Simulation summary

At the PET-OMAD-S+D3(BJ) (machine-learned potential) level, the (11-20) surface of Al5PSb4 (R3m) (4.3 Å film) shows a specific surface energy of 0.76 J/m2.